Computed values

* isolated Al adatom on clean β-Si<sub>3</sub>N<sub>4</sub>(0001): r2SCAN+rVV10 (remark: the program warned about an electronic state; the surface is metastable, as it has a lower form) d<sub>min</sub>(adatom–N) at the saddle point of the lowest-energy hopping path 1.94 Å, h<sub>TS</sub> of the easiest hop (zero at the clean surface's outermost atom) 0.31 Å, Bader charge at the transition state for the most favourable hop 1.87 e, unsigned Hirshfeld spin moment of the adatom in the transition state for the easiest hop 0.52 Bohr magnetons